| Crystal | Space group | Case | Method | Work function φ [eV] |
|---|---|---|---|---|
| InBa$_4$O | - | (001) surface slab, roughly 9 angstroms thick, using the ordered phase's crystallographic axes, outermost barium atoms replaced by calcium | HSEsol | 2.61 |
| orthorhombic Pd$_2$SrSb(100) surface | Pnma, no. 62 | t$_{film}$ = 11.6 Å | GGA-PBEsol | 4.24 |
| monoclinic CuFeZr$_3$(100) surface | C2/m, no. 12 | t$_{film}$ = 15.7 Å | HSE03 | 2.82 |
| ScPdCuSn | F-43m | (110) surface, 4.5 Å film | GGA-PBEsol | 3.95 |